Simulation summary

## (001)-oriented LiBaCu surface (P4/nmm, no. 129)
DFT-r2SCAN results
E_surf: 0.25 J m⁻²

## (10-11)-oriented KBa2Pt8 surface (P3m1, no. 156)
DFT-r2SCAN results
E_surf: 1.11 J m⁻²

## (21-30)-oriented KXe34Cl surface (P-6m2, no. 187)
r²SCAN+rVV10 results
E_surf: 0.08 J m⁻²

## TiNi3Zn4 (R-3m), (01-12) surface, no spin
DFT-PBEsol results
E_surf: 1.55 J m⁻²

## (01-1)-oriented Na11Sb3S16 surface (P1, no. 1)
DFT-r2SCAN results
E_surf: 0.23 J m⁻²

## (201)-oriented LaMnTi2O6 surface (P42/nmc, no. 137)
DFT-r2SCAN results
E_surf: 1.31 J m⁻²

## Pt3Te8 (R-3), (2-1-13) surface
r²SCAN+rVV10 results
E_surf: 0.53 J m⁻²

## VTc2Ga (Fm-3m), (221) surface
r²SCAN+rVV10 results
E_surf: 2.89 J m⁻²

## (0001)-oriented Co2GaGeSb surface (P3m1, no. 156), spin-restricted
DFT-r2SCAN results
E_surf: 0.28 J m⁻²

## (101)-oriented ZrWMn surface (Imma, no. 74)
DFT-r2SCAN results
E_surf: 2.97 J m⁻²

## (11-1)-oriented Th4N5H surface (P2/m, no. 10)
DFT-r2SCAN results
E_surf: 0.99 J m⁻²

## (111)-oriented Ba2SrUO6 surface (Fm-3m, no. 225)
DFT-r2SCAN results
remark: perhaps lowered by a distortion
E_surf: 0.75 J m⁻²

## (100)-oriented PtIn surface (P213, no. 198)
DFT-r2SCAN results
E_surf: 0.95 J m⁻²

## (111)-oriented ordered HfGa0.5Al0.5 surface (P4/mmm, no. 123)
DFT-r2SCAN results
E_surf: 1.62 J m⁻²

## (21-30)-oriented lithium iron dioxide surface (P63mc, no. 186)
DFT-r2SCAN results
E_surf: 1.02 J m⁻²

## Mn9Cu2Al5 (P4mm), (113) surface
DFT-r2SCAN results
E_surf: 1.66 J m⁻²

## (0001)-oriented NaAlSnP2 surface (P3m1, no. 156)
r²SCAN+rVV10 results
remark: may be polar
E_surf: 0.57 J m⁻²

## (0001)-oriented O3-NaTiO2 surface
DFT (LDA) results
E_surf: 1.04 J m⁻²

## Mg23GeN16 (P1), (1-10) surface
DFT-r2SCAN results
E_surf: 1.32 J m⁻²

## (010)-oriented Ba2SiTe4 surface (P21/m, no. 11)
r²SCAN+rVV10 results
E_surf: 0.36 J m⁻²

## (100)-oriented Nb3OsN surface (Im-3, no. 204)
DFT-r2SCAN results
E_surf: 2.27 J m⁻²

## (01-18)-oriented CuZnTeI surface (R3m, no. 160)
r²SCAN+rVV10 results
E_surf: 0.37 J m⁻²

## (001)-oriented Ti8C2N5 surface (Immm, no. 71)
DFT-r2SCAN results
E_surf: 1.75 J m⁻²

## Cs11NaMg2Ge16 (P21), (111) surface
DFT-r2SCAN results
remark: may be polar
E_surf: 0.22 J m⁻²

## (213)-oriented Ag2HgSiO4 surface (I-4, no. 82)
DFT-r2SCAN results
E_surf: 0.42 J m⁻²

## (111)-oriented scandium digermanate surface (Fd-3m, no. 227)
DFT-r2SCAN results
remark: may be polar
E_surf: 1.71 J m⁻²

## (011)-oriented NbMnCo2 surface (Imm2, no. 44)
DFT-r2SCAN results
E_surf: 2.56 J m⁻²

## CsPb26Se26F (Fm-3m), (311) surface
DFT-r2SCAN results
E_surf: 0.32 J m⁻²

## (20-21)-oriented La2Y3Si3C surface (P63/mcm, no. 193)
DFT-r2SCAN results
E_surf: 0.91 J m⁻²

## (310)-oriented Sc13Ru7IrPt6Si surface (P1, no. 1)
DFT-r2SCAN results
E_surf: 1.90 J m⁻²

## (0001)-oriented NaLuPt6Au2B2 surface (P6/mmm, no. 191)
DFT-r2SCAN results
E_surf: 1.24 J m⁻²

## Ti13Se8S18 (P-3), (0001) surface
r²SCAN+rVV10 results
E_surf: 0.18 J m⁻²